Ti2Si3 (space group Fmmm), V substituting for Ti (11-fold site), 1 in 12
functional: DFT (LDA)
DOS within ~0.4 eV of E_F: 0.408 states/eV per atom

SrHfZr2N4 (space group R3m, no. 160)
functional: vdW-DF3-opt1
DOS within ~0.4 eV of E_F: 0.243 states/eV per atom

SrMgAl4 (space group P6/mmm, no. 191)
functional: hybrid DFT (HSE06)
DOS within ~0.4 eV of E_F: 0.401 states/eV per atom

MgAu5Cu4 (space group P4/mmm), neutral Cu vacancy (next to 8 Au and 6 Cu), 40-atom cell
functional: DFT (r2SCAN)
DOS within ~0.4 eV of E_F: 0.280 states/eV per atom

Fe2PtNi2 (space group P4mm, no. 99), aluminum replacing nickel (site 1 of 4), 12.5% Al doping
functional: DFT (r2SCAN)
DOS within ~0.4 eV of E_F: 0.764 states/eV per atom
spin polarisation near the Fermi level: -52.06 %
net μ_spin per cell: 29.07 μB
largest on-site spin moment: 3.172 μB

YPt5Al2 (space group Fmmm, no. 69)
functional: SOGGA11
DOS within ~0.4 eV of E_F: 0.231 states/eV per atom

HfZr4Ag (space group P4/mmm, no. 123), neutral vacant zirconium site (next to 4 Ag and 8 Zr), simulation box of 24 atoms
functional: r²SCAN+rVV10+SOC
DOS within ~0.4 eV of E_F: 1.105 states/eV per atom

RhPtPd6 (space group P4/mmm, no. 123), silver replacing palladium (next to 8 Pd, 2 Pt and 2 Rh), sublattice concentration 1/24
functional: hybrid DFT (HSE06)
DOS within ~0.4 eV of E_F: 1.064 states/eV per atom

La6NSe3S2 (space group C2/m, no. 12)
functional: HSEsol
DOS within ~0.4 eV of E_F: 0.326 states/eV per atom

ordered TiMoS0.5Se3.5 (space group P3m1, no. 156), neutral vacant titanium site (site 1 of 2), simulation box of 36 atoms
functional: MS-PBEl
remark: doubtful: the cells may differ in a second way, such as a distortion that only some of them made, so their differences needn't come from the stated change
DOS within ~0.4 eV of E_F: 0.302 states/eV per atom

La4NP2Bi (space group Cmcm, no. 63)
functional: hybrid DFT (HSE06)
DOS within ~0.4 eV of E_F: 0.163 states/eV per atom

FeRh2S4 (space group I41/amd, no. 141)
functional: r²SCAN+SOC
DOS within ~0.4 eV of E_F: 0.609 states/eV per atom

CoPtZn2 (space group Fm-3m, no. 225), copper replacing zinc, sublattice concentration 1/16
functional: hybrid DFT (HSE06)
DOS within ~0.4 eV of E_F: 0.272 states/eV per atom

MgZr2N (space group R3m), neutral N vacancy, 28-atom cell
functional: MGGAC
DOS within ~0.4 eV of E_F: 0.559 states/eV per atom

YSc4Pd5 (space group P4/mmm), Cu substituting for Pd (site 2 of 3), 1 in 20
functional: DFT (r2SCAN)
DOS within ~0.4 eV of E_F: 0.613 states/eV per atom

Ni3Ti-type TiPt3, tungsten replacing titanium (site 1 of 2), sublattice concentration 1/8
functional: WC
DOS within ~0.4 eV of E_F: 0.609 states/eV per atom

Hf4CuAg3Ge8 (space group I-42m)
functional: DFT (r2SCAN)
DOS within ~0.4 eV of E_F: 0.357 states/eV per atom
ΔH_mix relative to HfCuGe2 (P4/nmm) and HfAgGe2 (P4/nmm): 15.29 meV/atom

ordered Hf0.375Zr0.625N (space group R-3m, no. 166)
functional: r²SCAN+SOC
DOS within ~0.4 eV of E_F: 0.299 states/eV per atom

MgY2Al (space group P4/mmm, no. 123), neutral vacant aluminum site, simulation box of 32 atoms
functional: DFT (r2SCAN)
DOS within ~0.4 eV of E_F: 0.752 states/eV per atom

MnPdTe (space group R3m, no. 160), iron replacing manganese, sublattice concentration 1/8
functional: rMS-RPBEl
DOS within ~0.4 eV of E_F: 0.193 states/eV per atom
spin polarisation near the Fermi level: 41.39 %
net μ_spin per cell: 1.351 μB
largest on-site spin moment: 4.262 μB

BaGe2 (space group Cmmm)
functional: DFT (r2SCAN)
DOS within ~0.4 eV of E_F: 0.463 states/eV per atom

1T-NbSe2, zirconium replacing niobium, 25% Zr doping
functional: hybrid DFT (HSE06)
DOS within ~0.4 eV of E_F: 0.423 states/eV per atom

Fe4GaGe3 (space group R3), neutral Fe vacancy (next to 6 Fe, 2 Ga and 5 Ge), 32-atom cell
functional: DFT (r2SCAN)
DOS within ~0.4 eV of E_F: 0.540 states/eV per atom
spin polarisation near the Fermi level: -33.04 %
net μ_spin per cell: 29.01 μB
largest on-site spin moment: 2.435 μB

Y2NiAl8 (space group P4/mmm, no. 123), neutral aluminum-on-yttrium antisite defect, simulation box of 33 atoms
functional: r²SCAN+SOC
DOS within ~0.4 eV of E_F: 0.317 states/eV per atom